First-principles data

When Zn on In's site in bixbyite In2O3 in Ia-3 (C2-symmetric In site, charge -1, no free-carrier scattering, 1e20 defects/cm³) is calculated with HSE06 (partly with r²SCAN force constants) + T-matrix and Boltzmann transport (remark: the same calculation in r2SCAN missed its lab check on dopants that give free carriers; the defect's scattering is probably a little low), the lattice thermal conductivity at 200 K is 20.6 W/(m K), the lattice thermal conductivity at 400 K is 9.00 W/(m K) and the lattice thermal conductivity at 600 K is 6.07 W/(m K).
We ran RPBE ΔSCF on r²SCAN+rVV10 geometries on a Zr atom (in C9H17N2Zr; bonded to 2 N and 5 C, and to 3 Ir of the surface) of reacted ZrCp(NMe2)3 (split into C9H17N2Zr (on Ir) and C2H6N (on Ir)) on clean (111) surface of iridium (surface concentration Γ = 0.98 nm⁻²) (remark: its lab check passed, but had no case like this; its calibration, in a metal, may not carry over; other products may be lower; less sure for a transition metal in a compound) and found that its core-level Zr 3d5/2 binding energy (from the Fermi level, calibrated to one measured line) is 179.96 eV.
When the aqueous conversion of [La(C2O4)(H2O)7]⁺ (capped square antiprismatic, singlet, ligand bound by 2 carboxyl O) to [La(C2O4)(H2O)6]⁺ (dodecahedral, singlet, ligand bound by 2 carboxyl O) (balanced by liquid water; ligand, in any protonation state: oxalate) is calculated with LC-ωPBE-D3(BJ)/SMD//B3LYP-D4 with no outer waters (remark: not checked against measurements), the standard Gibbs energy change at 25 °C is -5.8 kJ/mol.
We ran transition-state theory on rev-vdW-DF2//r²SCAN+rVV10 on the reaction PHC(CH3)3* → PC(CH3)3* + H* (decomposition of an adsorbed fragment; the group's H moves to a surface Ge atom that is three or more bonds from its site, and its P atom bonds to a surface Ge atom that is two bonds from its site) at the two atoms of one dimer (Ge-PHC(CH3)3 and Ge-H) on otherwise clean Si(001)-(2×1) with a Ge top layer (A = 2.36 nm² per surface cell) (remark: r2SCAN+rVV10 missed its lab check on barriers) and found that its log10 of the rate constant of crossing the barrier in s⁻¹ (400 °C) is 3.7, its log10 of the rate constant of crossing the barrier in s⁻¹ (600 °C) is 5.8, its log10 of the rate constant of crossing the barrier in s⁻¹ (800 °C) is 7.1 and its log10 of the rate constant of crossing the barrier in s⁻¹ (1000 °C) is 8.0.
When interstitial O2 in a-InGaZnO with In:Ga:Zn = 5:1:6 (at a site beside a void where it rests at charge 0 as a triplet O2 molecule, with O bonded to Zn at 2.33 Å, and O bonded to In at 2.56 Å) is calculated with DD-PBE0 (remark: a learned potential made the glass; not checked against measurements, and a related check on crystals missed; one site in one model; includes a lasting rearrangement of the glass), the transition level below conduction band (0/-1) is 1.05 eV and the transition level below conduction band (-1/-2) is 0.61 eV.
We ran r2SCAN meta-GGA on Li_Ru at the (0001) I1 stacking fault in Ru in P6_3/mmc (remark: not checked against measurements; the reference site may not be converged) and found that its segregation energy (on the site nearest the fault plane, negative if bound) is -0.211 eV and its segregation energy (on the lowest site near the fault, negative if bound) is -0.214 eV.
When gaseous Mo(NtBu)Br2⁺ (cation of: dibromo(tert-butylimido)molybdenum) is calculated with ωB97M-V//ωB97X-D3(BJ), the ground-state spin multiplicity is 2.
When the reaction P-O + HF → P-F + H-O of one molecule with one P-O bond in phosphosilicate glass (PSG) with P:Si = 1:8 (Si32P4O74 model) (reactant state with the molecule adjacent to one representative 1.55 Å bond, target P linked to 4 O, leaving-group O linked to 1 P and 1 Si at 147° to that bond) is calculated with r²SCAN+rVV10 (remark: the glass is a bond-switching model), the Bader charge of the attacked P is 3.80 e, the Bader charge of the leaving O is -1.59 e, the Bader charge of the molecule's F is -0.82 e and the Bader charge of the transferred H is 0.74 e.
We ran HSE06 hybrid DFT on F_O in amorphous In-Zn oxide (In:Zn = 5:1) (averaged over sites) (remark: a learned potential made the glass; not checked against measurements; some sites trap no further electrons; some of its traps are shallow in r2SCAN, and may ionise in a larger cell) and found that its transition level below conduction band (+1/-1) is -1.20 eV.
We ran DFT-LDA on Pca2₁ HfO2 (coherent with the (011) plane of the polar phase at +2% biaxial strain, in its own most stable orientation) (remark: not checked against measurements) and found that its calculated band gap is 4.32 eV.
When an O atom (bonded to 1 In and 2 Zn; to 1 In and 3 Zn without the defect; 3.65 Å from the defect) at interstitial H (charge +1; as a hydroxyl; nearest metals Zn at 2.7 Å, Zn at 2.7 Å, Zn at 2.7 Å, Zn at 3.5 Å and In at 3.8 Å) in amorphous InGaZnO4 of low density (5.24 g/cm³) is calculated with HSE06 on r²SCAN geometries (remark: such values missed their lab check; a learned potential made the glass), the quadrupole coupling C_Q of ¹⁷O is 4.28 MHz.
We ran r²SCAN+rVV10 on one H atom on free-standing monolayer h-BN with a divacancy (at the transition state for passing through) and found that its calculated gap between the filled and empty levels at Γ (in a periodic sheet of 70 atoms) is 1.47 eV.